rhombohedral barium metatitanate, silicon-on-barium substitution by DD-RSH-CAM -> minimum Si–O interatomic distance in charge state +2 1.63 Å, magnitude of the Si displacement from its lattice site for defect charge +2 1.37 Å, minimum Si–O interatomic distance in charge state -1 1.78 Å, magnitude of the Si displacement from its lattice site for defect charge -1 1.07 Å
cubic La2O3 [Ia-3], Si on O's site by r2SCAN meta-GGA (remark: this charge state isn't settled) -> minimum Si–O interatomic distance in charge state +3 1.69 Å, magnitude of the Si displacement from its lattice site for defect charge +3 2.63 Å, minimum Si–O interatomic distance in charge state 0 1.82 Å, magnitude of the Si displacement from its lattice site for defect charge 0 1.72 Å, minimum Si–La interatomic distance in charge state -2 2.72 Å, magnitude of the Si displacement from its lattice site for defect charge -2 0.99 Å